| formula | space group | system | functional | volume [Å3/atom] |
|---|---|---|---|---|
| MgAlGaSnAs4 | I-4 | at 2 GPa | PBEsol | 24 |